First-principles data

Task: estimate the r2SCAN on HSE06 geometries result for the Ga$_{\mathrm{Si}}$ defect in beta-Si$_{3}$N$_{4}$ (charge 0, spin 1/2, about Cs symmetry, nucleus: N with 2 Si at 1.77 Å and 1 Ga at 1.95 Å, with the most spin) (remark: in a test radical the isotropic part was over 25% off the all-electron value).
Answer: isotropic ¹⁴N hyperfine coupling a 43.0 MHz and axial ¹⁴N hyperfine coupling b (A∥ = a + 2b) 31.9 MHz